First-principles data

CeRhAs (space group Pnma, No. 62) by revPBE => heat of formation -1.11 eV/atom
CsCl-type TmAu (space group Pm-3m) by PET-OMat (a learned potential that was trained on PBE), at its own relaxed structure and not DFT's => heat of formation -0.91 eV/atom